First-principles data

gaseous RhCp, name: (cyclopentadienyl)rhodium
functional: ωB97X-D3(BJ)
Hirshfeld charge on the Rh atom: 0.29 e
Hirshfeld charge on the cyclopentadienyl ligand: -0.29 e
Hirshfeld spin population on the Rh atom: 1.58
Hirshfeld spin population on the cyclopentadienyl ligand: 0.42

gaseous RhF(CO)3, name: tricarbonylfluororhodium
functional: ωB97X-D3(BJ)
Hirshfeld charge on the Rh atom: 0.25 e
Hirshfeld charge on the F atom: -0.39 e
least positive Hirshfeld charge on one carbonyl ligand: -0.05 e
most positive Hirshfeld charge on one carbonyl ligand: 0.09 e

gaseous RhCp(C2Me2)(CO)⁺, doublet, cation of: (2-butyne)(carbonyl)(cyclopentadienyl)rhodium
functional: ωB97X-D3(BJ)
Hirshfeld charge on the Rh atom: 0.38 e
Hirshfeld charge on the cyclopentadienyl ligand: 0.27 e
Hirshfeld charge on the 2-butyne ligand: 0.25 e
Hirshfeld charge on the carbonyl ligand: 0.09 e
Hirshfeld spin population on the Rh atom: 0.59
Hirshfeld spin population on the cyclopentadienyl ligand: 0.28

gaseous RhCp(py)⁺, doublet, rearranged, cation of: (cyclopentadienyl)(pyridine)rhodium
functional: ωB97X-D3(BJ)
Hirshfeld charge on the Rh atom: 0.44 e
Hirshfeld spin population on the Rh atom: 0.71

gaseous Rh(acac)2, name: bis(acetylacetonato)rhodium
functional: ωB97X-D3(BJ)
Hirshfeld charge on the Rh atom: 0.48 e
Hirshfeld charge on each acetylacetonato ligand: -0.24 e
Hirshfeld spin population on the Rh atom: 0.97
Hirshfeld spin population on each acetylacetonato ligand: 0.02

gaseous Rh(MeCp)⁻, quartet, anion of: (methylcyclopentadienyl)rhodium
functional: ωB97X-D3(BJ)
Hirshfeld charge on the Rh atom: -0.37 e
Hirshfeld charge on the methylcyclopentadienyl ligand: -0.63 e
Hirshfeld spin population on the Rh atom: 2.59
Hirshfeld spin population on the methylcyclopentadienyl ligand: 0.41

gaseous RhH2Cl, name: chlorodihydridorhodium
functional: ωB97X-D3(BJ)
remark: a species has a lower, rearranged form
Hirshfeld charge on the Rh atom: 0.34 e
Hirshfeld charge on each H atom: -0.04 e
Hirshfeld charge on the Cl atom: -0.25 e

gaseous RhMe(CO)4⁻, doublet, anion of: tetracarbonyl(methyl)rhodium
functional: ωB97X-D3(BJ)
remark: the ion is at best metastable
Hirshfeld charge on the Rh atom: 0.18 e
Hirshfeld charge on the methyl ligand: -0.28 e
least positive Hirshfeld charge on one carbonyl ligand: -0.36 e
most positive Hirshfeld charge on one carbonyl ligand: -0.18 e
Hirshfeld spin population on the Rh atom: 0.23
Hirshfeld spin population on the methyl ligand: 0.09

gaseous RhF6⁻, triplet, anion of: rhodium hexafluoride
functional: ωB97X-D3(BJ)
Hirshfeld charge on the Rh atom: 0.83 e
least positive Hirshfeld charge on one F atom: -0.32 e
most positive Hirshfeld charge on one F atom: -0.27 e
Hirshfeld spin population on the Rh atom: 1.36
lowest Hirshfeld spin population on one F atom: 0.08
highest Hirshfeld spin population on one F atom: 0.15

gaseous RhH⁺, doublet, cation of: rhodium monohydride
functional: ωB97X-D3(BJ)
Hirshfeld charge on the Rh atom: 0.95 e
Hirshfeld charge on the H atom: 0.05 e
Hirshfeld spin population on the Rh atom: 1.05
Hirshfeld spin population on the H atom: -0.06

gaseous RhCp⁺, doublet, cation of: (cyclopentadienyl)rhodium
functional: ωB97X-D3(BJ)
Hirshfeld charge on the Rh atom: 0.63 e
Hirshfeld charge on the cyclopentadienyl ligand: 0.37 e
Hirshfeld spin population on the Rh atom: 0.76
Hirshfeld spin population on the cyclopentadienyl ligand: 0.24

gaseous Rh(acac)(C2H4)2⁻, doublet, anion of: (acetylacetonato)bis(ethylene)rhodium
functional: ωB97X-D3(BJ)
Hirshfeld charge on the Rh atom: 0.33 e
Hirshfeld charge on the acetylacetonato ligand: -0.58 e
Hirshfeld charge on each ethylene ligand: -0.38 e
Hirshfeld spin population on the Rh atom: 0.93
Hirshfeld spin population on the acetylacetonato ligand: 0.08
Hirshfeld spin population on each ethylene ligand: -0.01